{"formula": "methylated amorphous SiO₂ with 2.8 Si-CH₃/nm² and 1.4 OH/nm² (model of SiOCH)", "case": "reaction O-H* + Ru(EtCp)2 → O-Ru(EtCp)* + EtCpH (Ru(EtCp)2 = bis(ethylcyclopentadienyl)ruthenium) at a full inhibitor layer of HCOOH (bound by HCOOH + OH* → CHO2* + H2O; 1.4 per nm²), less one molecule per cell,, A = 1.45 nm², P = 10 Pa", "xc": "transition-state theory on HSE06-D3(BJ)//r2SCAN+rVV10", "remark": "not checked against measurements; one patch of a glass that a learned potential made; the slab may have a lower form; with estimated vibrations", "log10 of the site-normalized net reaction rate in s⁻¹ at 150 °C, with competing channels neglected": -24.9, "log10 of the site-normalized net reaction rate in s⁻¹ at 250 °C, with competing channels neglected": -19.6, "log10 of the site-normalized net reaction rate in s⁻¹ at 350 °C, with competing channels neglected": -16.4}
{"formula": "a-Si₃N₄ with 4.3 NH₂/nm² and 4.3 NH/nm²", "case": "reaction Mo(CO)6 → MoC6O6(NH2)* (in which the surface's Si-N bond parts, with what it took from the surface in brackets) at a full inhibitor layer of CF3COOH (bound by CF3COOH + NH2* → C2O2F3* + NH3; 3.4 per nm²), less one molecule per cell,, A = 1.16 nm², P = 10 Pa", "xc": "transition-state theory on optB88-vdW//r2SCAN+rVV10", "remark": "not checked against measurements; its edge-sharing tetrahedra may be unusually reactive; one patch of a glass that a learned potential made; the slab has a lower form; with estimated vibrations", "log10 of the site-normalized net reaction rate in s⁻¹ at 150 °C, with competing channels neglected": -18.0, "log10 of the site-normalized net reaction rate in s⁻¹ at 250 °C, with competing channels neglected": -14.6, "log10 of the site-normalized net reaction rate in s⁻¹ at 350 °C, with competing channels neglected": -12.3}
{"formula": "bare Ru(0001)", "case": "reaction Hf(NMe2)4 → Hf(NMe2)3* + NMe2* (Hf(NMe2)4 = tetrakis(dimethylamido)hafnium) at a full inhibitor layer of butanoic acid (bound by nPrCOOH → C4H7O2* + ½ H2; 6.3 per nm²), less one molecule per cell,, 1.57 nm² cell, gas at 10 Pa", "xc": "transition-state theory on rev-vdW-DF2//r2SCAN+rVV10", "remark": "not checked against measurements; from a constrained structure, not a true saddle; the final products' energy is unknown; with estimated vibrations", "log10 of the site-normalized net reaction rate in s⁻¹ at 150 °C, with competing channels neglected": -60.4, "log10 of the site-normalized net reaction rate in s⁻¹ at 250 °C, with competing channels neglected": -50.1, "log10 of the site-normalized net reaction rate in s⁻¹ at 350 °C, with competing channels neglected": -43.1}
{"formula": "bare W(110)", "case": "reaction MoO2Cl2 → MoCl* + O* + O* + Cl* (in which further bonds part too), 1.13 nm² cell, gas at 10 Pa", "xc": "transition-state theory on r2SCAN+rVV10", "remark": "this method missed its lab check on sticking probabilities; a higher saddle may lie on the way; a lower path may exist; other bonds change too; the adsorbed molecule has a nearly broken bond; with estimated vibrations", "log10 of the site-normalized net reaction rate in s⁻¹ at 150 °C, with competing channels neglected": 4.3, "log10 of the site-normalized net reaction rate in s⁻¹ at 250 °C, with competing channels neglected": 4.2, "log10 of the site-normalized net reaction rate in s⁻¹ at 350 °C, with competing channels neglected": 4.2, "log10 of the site-normalized net reaction rate in s⁻¹ at 450 °C, with competing channels neglected": 4.1}
{"formula": "amorphous HfO2 with 6.7 OH per nm²", "case": "reaction O-H* + HfCp2Cl2 → O-Hf(C5H5)Cl2* + CpH (HfCp2Cl2 = dichlorobis(cyclopentadienyl)hafnium) at a full inhibitor layer of (dimethylamino)trimethylsilane (bound by SiMe3(NMe2) + H* → SiC3H9* + C2H7N; 2.5 per nm²), 1.19 nm² cell, gas at 10 Pa", "xc": "transition-state theory on ωB97M-V//r2SCAN+rVV10", "remark": "not checked against measurements; from a constrained structure, not a true saddle; one patch of a glass that a learned potential made; other bonds change too; with estimated vibrations", "log10 of the site-normalized net reaction rate in s⁻¹ at 150 °C, with competing channels neglected": -25.6, "log10 of the site-normalized net reaction rate in s⁻¹ at 250 °C, with competing channels neglected": -21.1, "log10 of the site-normalized net reaction rate in s⁻¹ at 350 °C, with competing channels neglected": -18.1}
{"formula": "amorphous Al₂O₃ film surface with an areal OH density of 7.2/nm²", "case": "reaction O-H* + MoO2Cl2 → O-MoO2Cl* + HCl at a full inhibitor layer of chlorotrimethylsilane (bound by SiMe3Cl + H* → SiC3H9* + HCl; 2.7 per nm²), A = 1.11 nm², P = 10 Pa", "xc": "transition-state theory on rev-vdW-DF2//r2SCAN+rVV10", "remark": "not checked against measurements; one patch of a glass that a learned potential made; the slab has a lower form; with estimated vibrations", "log10 of the site-normalized net reaction rate in s⁻¹ at 250 °C, with competing channels neglected": -4.6, "log10 of the site-normalized net reaction rate in s⁻¹ at 400 °C, with competing channels neglected": -3.9, "log10 of the site-normalized net reaction rate in s⁻¹ at 550 °C, with competing channels neglected": -3.4}